PBEsol run on tetragonal Ca4CoCuAg2N2 (I4/mmm) finished: enthalpy of formation = -0.46 eV per atom
PBEsol run on tetragonal Au2AlGaS4 (I-4), at the lattice parameters of Ag2AlGaS4 finished: calculated E_gap = 0.27 eV
rSCAN run on tetragonal TaZnAl2 (I4/mmm) finished: density of states within about 0.2 eV of the Fermi energy = 0.374 states/eV per atom, avg. Fermi velocity vF = 5.187 10⁵ m/s
PBEsol run on trigonal Cd3Hg3S4Se2 (P3m1) finished: volume = 26.2 A^3/atom
PBEsol run on monteponite (CdO), -1.5% (110) biaxial strain finished: lowest q = 0 optical phonon frequency ν_opt (minus sign if imaginary) = 242.8 cm^-1
r2SCAN+D3(BJ) run on Ba4Te3Se (Pm-3m), on the lattice of Ba4PoTe3 (remark: without LO-TO splitting) finished: ω_max(Γ) = 101 cm^-1
r²SCAN run on triclinic ordered Zn0.25Cd0.75P2 (P1) finished: ε∞ (isotropic average) = 8.862, polarization-averaged long-wavelength refractive index = 2.977
SG4 run on tetragonal MoRu3Ge2 (P4/mmm) finished: enthalpy of formation = -0.23 eV per atom
PBEsol run on cubic Ti2CoGe (F-43m) finished: density of states within about 0.2 eV of the Fermi energy = 0.388 states/eV per atom, avg. Fermi velocity vF = 1.459 10⁵ m/s, spin polarization ratio near the Fermi energy = 26.64 %, modulus of rigidity (Hill average) = 53.74 GPa, Young's modulus (Voigt–Reuss–Hill average) = 145.0 GPa, c11 = 220.3 GPa
PBEsol run on hexagonal MgAuAs (P6_3mc) finished: mass per unit volume = 8.564 g/cm3, average nearest-neighbor distance = 2.687 Å, unit-cell parameter a = 4.284 Å, cell parameter along the c axis = 7.227 Å, ⟨dNN⟩ (Mg site, 12-fold coordination) = 3.089 Å
PBEsol+DMFT run on Sc2RuIn (P4/mmm), at 6 GPa finished: maximum long-time d-shell magnetic moment in the paramagnetic phase = 0.000 Bohr magnetons, largest instantaneous d-shell moment m_inst = 1.446 Bohr magnetons, quasiparticle mass enhancement = 1.026
HSE06 run on monoclinic ordered Mg0.4Zn0.6O (Cm) (remark: without LO-TO splitting) finished: ω_max(Γ) = 600 cm^-1